DFT results

hexagonal zinc metatitanate, point defect As(Ti), 1 in 8 by hybrid DFT (HSE06) => lattice constant a 5.073 angstrom, lattice parameter c 13.94 angstrom, ⟨dNN⟩ (dopant site, 6-fold coordination) 1.995 angstrom, change in cell volume per atom 0.416 %
AlY4Zn, (101) film, about 10 Å thick, with Sc for the outermost Y by vdW-DF-cx => density of states within about 0.2 eV of the Fermi energy 1.296 states/eV per atom
tetragonal AlPdZr2 in P4/mmm, (110) surface, 4.2 Å film by HSE12s => workfunction 3.76 eV
orthorhombic Co2Fe4Mn3Ni in Pmmm by MEAM (force field) => volume 11.7 A^3/atom
orthorhombic BiCs2Li in Cmcm, point defect Sn(Bi), 1 in 8 by DFT (PBEsol) => net spin magnetization integrated over the cell 1 μB, maximum spin magnetic moment on a single atom 0.230 μB
rhombohedral HfN2Ti in R3m, neutral point defect Hf(Ti), 28-atom cell by hybrid DFT (HSE06) => density of states within about 0.4 eV of the Fermi energy 0.277 states/eV per atom
W2C in Pbcn by HISS => density of states within about 0.4 eV of the Fermi energy 0.377 states/eV per atom
Sr2SiO4 in Fddd by r2SCAN+rVV10 (remark: doubtful: it includes the strain energy of another functional's geometry) => E_f -3.32 eV atom⁻¹; vs measured: Sr2SiO4 (phase not stated): formation enthalpy = -2304.5 kJ/mol, or -3.4121 eV/atom (298 K)
fluorite-type iron disilicide, (110) surface, 7.6 Å film by DFT (PBEsol) => surface energy per unit area 1.77 J/m2
cubic AlO6Sr2Ti in Fm-3m, point defect La(Sr), 1 in 8 by hybrid DFT (HSE06) => density of states within about 0.4 eV of the Fermi energy 0.308 states/eV per atom
La4O in R-3m, Y substituting for La (12-fold site), 1 in 28 by DFT (r2SCAN) => density of states within about 0.4 eV of the Fermi energy 1.055 states/eV per atom
trigonal Bi2O6U in P-3m1, (11-20) surface, 3.9 Å film by PBEsol+U => conduction band minimum below the vacuum level 3.48 eV
half-Heusler ZrPdGe in F-43m, Hf substituting for Zr, 1 in 8 by GW (G0W0 from r2SCAN) => calculated largest eigenvalue gap in the neighborhood of the Fermi level 1.008 eV, calculated energy gap between occupied and unoccupied states 1.008 eV
cubic Ta15W in Pm-3m, point defect Zr(Ta) (site 1 of 4), 1 in 30 by rev-vdW-DF2 => density of states within about 0.4 eV of the Fermi energy 1.272 states/eV per atom
cubic NNi8 in Fm-3m, (111) surface, 8.2 Å film by DFT (PBEsol) => density of states within about 0.2 eV of the Fermi energy 1.553 states/eV per atom, spin polarisation in the vicinity of the Fermi level -42.88 %, maximum spin magnetic moment on a single atom 0.702 μB
rock-salt indium(II) selenide in Fm-3m by HISS => volume 24.9 A^3/atom
CrMnSe4, neutral point defect V(Se) (next to 2 Cr and 1 Mn) in a sheet, 36-atom cell by DFT (PBEsol) (remark: doubtful) => workfunction 5.15 eV
tetragonal FeMoNiRh in I-4m2, (100) surface, 5.5 Å film by DFT (PBEsol) => surface energy per unit area 3.02 J/m2
orthorhombic C3Si2W in Imm2 by vdW-DF-cx => density of states within about 0.2 eV of the Fermi energy 0.450 states/eV per atom
Bi2F12Zn, point defect O(F) (site 2 of 6) in a sheet, 8.33% O by DFT (r2SCAN) => conduction band minimum below the vacuum level 8.38 eV
orthorhombic AgPt5Zn6 in Cmmm, neutral point defect V(Pt) (site 3 of 3), 36-atom cell, from the pure elements by DFT (PBEsol) => defect formation enthalpy ΔHf 1.48 eV
CuAl2-type iron distannide, point defect Ti(Fe), 1 in 8 by PBEsol+DMFT (remark: not the ground state) => largest local d moment surviving at long times in the paramagnet 1.857 μB, maximum instantaneous local moment of a d shell 2.312 μB
orthorhombic Fe2HfO6Pb in Amm2, neutral point defect O(i), 30-atom cell by PBEsol+DMFT (remark: not the ground state) => largest local d moment surviving at long times in the paramagnet 4.690 μB, maximum instantaneous local moment of a d shell 4.719 μB
hexagonal MnSb2Sc3Zr3 in P-62m by TM => net spin moment 0.21 μ_B/atom